Simulation summary

Ni2CoPdSi8 [R-3m, #166], under 6 GPa by r2SCAN meta-GGA → density of states within about 0.4 eV of the Fermi level 0.197 states/eV per atom
PdCoFe10 [P-1, #2] by GGA-PBEsol → density of states within about 0.4 eV of the Fermi level 0.836 states/eV per atom, spin polarisation near the Fermi level -10.43 %, largest spin moment on one atom 2.628 μB
In8O8Te3S [P4/mmm, #123] by r2SCAN meta-GGA → density of states within about 0.4 eV of the Fermi level 0.191 states/eV per atom
SnHfZn3O7 [I4mm, #107] by GGA-PBEsol → density of states within about 0.4 eV of the Fermi level 0.318 states/eV per atom
Ni9Pt2Co [P4/mmm, #123], ε_[100] = +1.6%, uniaxial by TM → density of states within about 0.4 eV of the Fermi level 1.283 states/eV per atom, spin polarisation near the Fermi level -64.00 %, largest spin moment on one atom 1.900 μB
Zr5HfS6 [P-62m, #189] by r2SCAN+D3(BJ) → density of states within about 0.4 eV of the Fermi level 0.367 states/eV per atom
Al5CoRh2W2 [P1, #1], P1 ordering by HSE06 hybrid DFT → density of states within about 0.4 eV of the Fermi level 0.299 states/eV per atom
Pt3O8 [R-3] by DFT-LDA → density of states within about 0.4 eV of the Fermi level 0.607 states/eV per atom
In2PdNi [Pmm2, #25], biaxially strained by +1% in the (001) plane, cell otherwise fixed by GGA-PBEsol → density of states within about 0.4 eV of the Fermi level 0.430 states/eV per atom, energy relative to the unstrained cell 3.009 meV/atom, mean in-plane stress, positive in tension 2.866 GPa
Cu2RuFeO8 [I-4, #82], lattice fixed to that of FeRuAg2O8 by GGA-PBEsol → density of states within about 0.4 eV of the Fermi level 0.431 states/eV per atom, spin polarisation near the Fermi level 26.56 %, largest spin moment on one atom 0.933 μB
Pd2Cr [Fmmm, #69] by AM05 → density of states within about 0.4 eV of the Fermi level 0.890 states/eV per atom, largest spin moment on one atom 2.307 μB
NbW3Se6Te2 [P3m1] by HSE06+D3(BJ) → density of states within about 0.4 eV of the Fermi level 0.203 states/eV per atom
ordered Ga4.5In1.5N [P-3m1, #164] by WC → density of states within about 0.4 eV of the Fermi level 0.386 states/eV per atom
BiPd9Fe2 [P4/mmm, #123] by r2SCAN meta-GGA → density of states within about 0.4 eV of the Fermi level 0.662 states/eV per atom, spin polarisation near the Fermi level -40.47 %, largest spin moment on one atom 3.650 μB
NbPdSi [Pnma], +1% biaxial strain in the (001) plane by GGA-PBEsol → density of states within about 0.4 eV of the Fermi level 0.567 states/eV per atom, energy relative to the unstrained cell 3.060 meV/atom, mean in-plane stress, positive in tension 3.318 GPa
ordered Mg3Si0.5Ge1.5 [Immm, #71] by r2SCAN meta-GGA → density of states within about 0.4 eV of the Fermi level 0.275 states/eV per atom, energy relative to the Amm2 order -1.087 meV/atom
CrMo2WC4 [Cm, #8] by r2SCAN meta-GGA → density of states within about 0.4 eV of the Fermi level 0.242 states/eV per atom, energy relative to the Amm2 order -2.095 meV/atom
InPd2Pt3 [Fddd, #70] by r2SCAN meta-GGA → density of states within about 0.4 eV of the Fermi level 0.797 states/eV per atom
Sn4Fe3 [C2/m, #12] by r2SCAN meta-GGA → density of states within about 0.4 eV of the Fermi level 0.477 states/eV per atom, largest spin moment on one atom 2.680 μB
Al6Co5Pt [Cmmm, #65], under 8 GPa by GGA-PBEsol → density of states within about 0.4 eV of the Fermi level 0.501 states/eV per atom, spin polarisation near the Fermi level 17.81 %, largest spin moment on one atom 0.276 μB
Sn5Se5S [Cm, #8] by DFT-LDA → density of states within about 0.4 eV of the Fermi level 0.399 states/eV per atom
NiNb3O8 [Cm, #8] by DFT-LDA → density of states within about 0.4 eV of the Fermi level 0.311 states/eV per atom, spin polarisation near the Fermi level -49.08 %, largest spin moment on one atom 1.410 μB
CuBaO6I [P312, #149] by WC → density of states within about 0.4 eV of the Fermi level 0.547 states/eV per atom
anticotunnite magnesium germanide, -1.6% (001) biaxial strain by HSE06 hybrid DFT → density of states within about 0.4 eV of the Fermi level 0.129 states/eV per atom
Co5FePt6 [Immm, #71], lattice fixed to that of Mn6FeCo5 by GGA-PBEsol → density of states within about 0.4 eV of the Fermi level 1.599 states/eV per atom, spin polarisation near the Fermi level -35.18 %, largest spin moment on one atom 2.443 μB
Co2Np [R-3m, #166] by PBEsol+SOC → density of states within about 0.4 eV of the Fermi level 2.091 states/eV per atom, largest spin moment on one atom 1.716 μB, largest orbital moment on one atom, in size 1.374 μB [measured: Co2Np (Laves phase, Fd-3m): ordered moment 0.5 μB (polycrystal, for Np, 5 K, field-induced ferromagnetic state above 25 kOe, neutron diffraction)]
ordered VS0.5Se1.5 [Pmn21, #31] by rev-vdW-DF2 (remark: doubtful: the average over energy may be far from the value at the Fermi level itself, and can even change the other way) → density of states within about 0.4 eV of the Fermi level 0.632 states/eV per atom
BiLa6Se8 [Fm-3m, #225] by MS-PBEl → density of states within about 0.4 eV of the Fermi level 0.533 states/eV per atom
Al3NiNb2 [P63/mmc, #194], biaxially strained by +2.4% in the (10-10) plane, cell otherwise fixed by MVS → density of states within about 0.4 eV of the Fermi level 0.507 states/eV per atom
CoNiAl4O8 [F-43m] by LDA+U (remark: not the ground state) → density of states within about 0.4 eV of the Fermi level 0.266 states/eV per atom, spin polarisation near the Fermi level -100 %, largest spin moment on one atom 2.574 μB
CoU2S5 [C2/c, #15] by MS-PBEl → density of states within about 0.4 eV of the Fermi level 1.153 states/eV per atom, spin polarisation near the Fermi level 97.33 %, largest spin moment on one atom 1.914 μB
SnFe2 [P-3m1, #164], FM state by MS0 → density of states within about 0.4 eV of the Fermi level 0.571 states/eV per atom, spin polarisation near the Fermi level -27.89 %, largest spin moment on one atom 2.745 μB